- amorphous InGaZnO4 quenched at 3 K/ps, In atom (with a share of the trapped electrons; neighbours O at 2.13, 2.14, 2.16, 2.32 and 2.38 Å; nearest metal In at 2.95 Å; 2.51 Å from the defect) at interstitial H (charge -1; as a hydroxyl; nearest metals In at 2.5 Å, Zn at 2.6 Å, In at 2.6 Å, Ga at 2.8 Å and Zn at 2.8 Å): LAK ΔSCF on r2SCAN geometries (remark: not checked against measurements; a learned potential made the glass; it may ionize in a larger cell; metals trap two of the electrons, and in HSE06 such forms are almost never as stable as charge +1; without the cell's charged background, about 0.2 eV higher per unit of positive charge) ΔBE(In 3d) relative to the In mean in the defect-free film -0.32 eV